Simulation summary

| crystal | space group | system | method | remark | me* [m_0] |
|---|---|---|---|---|---|
| pseudobrookite-type aluminium titanate | - | - | DFT-r2SCAN | - | 2.57 |
| YScAlN3 (yttrium scandium aluminum nitride) | C2/c, no. 15 | - | DFT-PBE | - | 0.32 |
| LuBiV2O8 (lutetium bismuth vanadium oxide) | I-4, no. 82 | - | DFT-PBEsol | doubtful | 2.31 |
| Zn4HfSnO8 | F-43m | - | DFT-r2SCAN | - | 0.25 |
| Na5ReO6 (sodium rhenium oxide) | C2/m, no. 12 | - | DFT-PBEsol | doubtful | 1.53 |
| rhombohedral bismuth(III) selenide | - | isolated sheet, number of layers: 3 | r²SCAN+D3(BJ) | - | 0.12 |
| 3R-molybdenum disulphide | R3m, no. 160 | isolated sheet, 1 ML | rev-vdW-DF2 | - | 0.47 |
| In6Ga6S6TeSe5 | P31m, no. 157 | - | PBE+D3(BJ) | - | 0.12 |
| ordered In0.5Ga0.5Se | P6_3mc, no. 186 | - | PBE+D3(BJ) | - | 0.08 |
| Tl3SbS4 | I-43m, no. 217 | - | AM05 | doubtful | 0.38 |
| MoTe4Br | P-1, no. 2 | isolated sheet, 1 ML | PBE+D3(BJ) | - | 0.38 |
| PbScAlSnO6 | R3 | - | DFT-PBEsol | - | 1.11 |